- (0001) surface of β-Si$_{3}$N$_{4}$ terminated by NH$_{2}$ (6.0 nm⁻²) and NH (6.0 nm⁻²), etch step (*N)2(*NH)SiF + HF(g) + H2O(g) → (*N)2SiF2···*NH2 + H2O(g) (HF adding across the Si-N back bond (to *NH), with H2O as the proton's relay; biaxially strained by -4%), periodic slab with a lateral area of 1.38 nm²: r²SCAN+rVV10 (remark: other bonds change too) length of the new Si-F bond in the product 1.70 Å, length of the new N-H bond in the product 1.04 Å